Simulation summary

Calculations on tetragonal Zr4AgGa [I422, No. 97] (-2.4% [100] uniaxial strain) with MACE-MPA-0 (machine-learned potential) yield a strain energy Es of 0.951 meV atom⁻¹ and a uniaxial stress (+ tensile, − compressive) of -0.579 GPa.
Calculations on monoclinic Ba3In2As3P [C2, No. 5] with PBEsol (remark: doubtful) yield a mean clamped-ion dielectric constant of 11.13 and a zero-frequency electronic refractive index (directional average) of 3.336.
With PET-OMat-S (machine-learned potential), we obtain for trigonal Ta3Cu2Al3 [P3m1, No. 156] a min. optical phonon freq. at Γ (imag. as negative) of 79.51 cm^-1.
Calculations on tetragonal zinc thioaluminate [P-42m, No. 111] with HSE06 yield a computed lowest direct bandgap of 4.107 eV.
Calculations on triclinic Mg3Zn3S2Te4 [P1, No. 1] with HSE06 yield a density ρ of 4.224 g/cm^3, a mean nearest-neighbour (NN) spacing of 2.501 angstrom, a lattice parameter a of 7.366 angstrom, a lattice constant b of 7.366 angstrom, a unit-cell parameter c of 7.443 angstrom and an average distance from Zn to its 4 nearest neighbors of 2.567 angstrom.
Calculations on tetragonal HfTi3Ga4Sb4 [I4mm, No. 107] with HISS yield a N(E) within ~0.4 eV of EF of 0.517 states/eV per atom.
With PBEsol, we obtain for monoclinic K3Tl2InI6 [Cm, No. 8] an atomic volume of 42.2 Å³ per atom.
Calculations on monoclinic Hf2TiS5Se [Cm, No. 8] (+4.5% [100] uniaxial strain) with RS-DDH yield a computed lowest direct bandgap of 1.141 eV.
With PBEsol, we obtain for tetragonal Sc2NiTl [P4/mmm, No. 123] an elastic stiffness constant C13 of 71.09 GPa, an elastic stiffness constant C33 of 121.9 GPa, an elastic stiffness constant C44 of 48.11 GPa, a polycrystalline Poisson's ratio ν (Hill average) of 0.296, a longitudinal wave speed cL in a polycrystal of 4.363 km s⁻¹ and a transverse elastic wave velocity in the polycrystal of 2.348 km s⁻¹.
With r2SCAN, we obtain for monoclinic ordered FeAl1.5Ga0.5 [C2, No. 5] ((001) plane strained biaxially by +1%, remaining dimensions unchanged) a mean nearest-neighbour (NN) spacing of 2.489 angstrom, a minimum first-shell distance around Ga of 2.500 angstrom and a longest Ga bond length in the first coordination shell of 2.718 angstrom.
Calculations on hexagonal Li6AsBi [P-6m2, No. 187] with r2SCAN yield an E_f of -0.72 eV/atom.
With HSE06, we obtain for monoclinic In3GaP3As [Pm, No. 6] (6 GPa) a computed lowest direct bandgap of 1.631 eV.
With r2SCAN, we obtain for AgSbSn [Pmc21] an atomic volume of 24.7 Å³ per atom.
Calculations on monoclinic Ag2Ga2TeS3 [C2, No. 5] with PBEsol (remark: doubtful) yield a mean clamped-ion dielectric constant of 8.797 and a zero-frequency electronic refractive index (directional average) of 2.966.
Calculations on tetragonal Cu2AuSbSe4 [I-42m, No. 121] with vdW-DF2 yield an E_f of -0.15 eV/atom.
Calculations on monoclinic Ag2Tl [Cm, No. 8] (lattice fixed to that of Ag2Al) with PBEsol (remark: without LO-TO splitting) yield an ω_max(Γ) of 222 cm^-1.
Calculations on monoclinic NSe [C2/c, No. 15] (2 GPa) with rev-vdW-DF2 yield a computed energy band gap of 1.31 eV.
Calculations on NaIn2GaI4 [P2/m] (+0.75% uniaxial strain along [001]) with TPSSh yield a computed energy band gap of 1.89 eV.
Calculations on tetragonal La3O4Br [P4/mmm, No. 123] with SG4 (remark: doubtful) yield a directional harmonic mean hole mass ⟨1/mh*⟩⁻¹ of 1.978 m0.
With r2SCAN, we obtain for rhombohedral La2Rh3Ge [R-3m, No. 166] ((0001) in-plane biaxial strain of -1.5%) a lattice parameter a of 5.643 angstrom, a unit-cell parameter c of 12.16 angstrom, a density ρ of 9.790 g/cm^3, a mean nearest-neighbour (NN) spacing of 2.721 angstrom, a minimum first-shell distance around La of 2.961 angstrom and a longest La bond length in the first coordination shell of 3.378 angstrom.
Calculations on rhombohedral BaCa8As6 [R-3, No. 148] with PBEsol yield a lattice parameter a of 8.295 angstrom, a unit-cell parameter c of 21.92 angstrom, a density ρ of 3.462 g/cm^3, a mean nearest-neighbour (NN) spacing of 2.921 angstrom and an average distance from As to its 7 nearest neighbors of 3.067 angstrom.
With PBEsol, we obtain for cubic ZrRuNiZn [F-43m, No. 216] a bulk elastic modulus of 180 GPa.
With SevenNet-l3i5 (machine-learned potential), we obtain for tetragonal YCuAl5 [P4/mmm, No. 123] a min. optical phonon freq. at Γ (imag. as negative) of 104.9 cm^-1.
Calculations on trigonal BaSr2MgSi2O8 [P-3m1, No. 164] with CAM-B3LYP (remark: without LO-TO splitting) yield an ω_max(Γ) of 1026 cm^-1.